Q: What does HISS give for cubic IrAsTe(001) surface [P2$_1$3] (9.2 Å thick)?
A: The E$_{vac}$ − E$_{VBM}$ is 5.40 eV.

Task: estimate the vdW-DF3-opt2 result for a two-dimensional structure of monoclinic CaSrI$_4$ [P2/m] (2-layer-thick film).
Answer: E$_{vac}$ − E$_{VBM}$ 6.87 eV

Q: What does TM give for the $\mathrm{v_{Sn}}$ (q = 0) defect in a sheet of TiSnO$_3$ (30-atom supercell) (remark: doubtful)?
A: The E$_{vac}$ − E$_{VBM}$ is 5.85 eV.

Q: What does HISS give for the (010) surface of CsKC2 [Pnma] (11.7 Å film)?
A: The E$_{vac}$ − E$_{VBM}$ is 4.51 eV.

Q: What does HSE06 give for trigonal PtBaTeO$_6$(11$\bar{2}$0) surface [P312] (5.3 Å thick) (remark: doubtful: the cells may differ in a second way, such as a distortion that only some of them made, so their differences needn't come from the stated change)?
A: The E$_{vac}$ − E$_{VBM}$ is 6.92 eV.

Task: estimate the PBEsol result for triclinic SnCsSe$_3$(100) surface [P$\bar{1}$] (17.7 Å thick).
Answer: E$_{vac}$ − E$_{VBM}$ 5.16 eV

Q: What does HSE06 give for tetragonal Ga$_4$InAs$_2$Sb$_3$(100) surface [I$\bar{4}$m2] (4.3 Å thick)?
A: The E$_{vac}$ − E$_{VBM}$ is 4.99 eV.

Q: What does HSE06 give for a thin film exposing the (11$\bar{2}$0) face of ScRbS$_2$ (t ≈ 10 Å, outermost Rb atoms replaced with Na)?
A: The E$_{vac}$ − E$_{VBM}$ is 5.40 eV.

Task: estimate the LDA result for monoclinic Zn$_2$CaRb$_2$Se$_4$(010) surface [C2/m] (4.1 Å thick).
Answer: E$_{vac}$ − E$_{VBM}$ 4.59 eV

Task: estimate the HSE06 result for tetragonal yttrium selenide fluoride(100) surface [P4/nmm] (11.5 Å thick).
Answer: E$_{vac}$ − E$_{VBM}$ 5.83 eV

Q: What does r2SCAN+rVV10 give for trigonal IrMnLiO$_6$(11$\bar{2}$0) surface [P312] (5.0 Å thick)?
A: The E$_{vac}$ − E$_{VBM}$ is 6.97 eV.

Task: estimate the HSE06 result for a (001) film of Lu2ZrO5 (about 11 Å thick (on the ordered crystal's own axes), with Y for the outermost Lu).
Answer: E$_{vac}$ − E$_{VBM}$ 5.39 eV

Q: What does HSE12 give for the (100) surface of InB4Sb5 [Imm2] (7.5 Å film) (remark: doubtful: this k-mesh is coarse for a metal)?
A: The E$_{vac}$ − E$_{VBM}$ is 5.29 eV.

Task: estimate the HSE06 result for monoclinic InSc$_2$Y$_3$N$_6$(100) surface [C2/m] (15.0 Å thick).
Answer: E$_{vac}$ − E$_{VBM}$ 3.53 eV

Task: estimate the r2SCAN result for rhombohedral InAsF$_6$(11$\bar{2}$0) surface [R$\bar{3}$] (11.4 Å thick).
Answer: E$_{vac}$ − E$_{VBM}$ 7.88 eV

Task: estimate the LDA result for monoclinic YSeO$_3$F(001) surface [P2$_1$/c] (3.5 Å thick).
Answer: E$_{vac}$ − E$_{VBM}$ 7.70 eV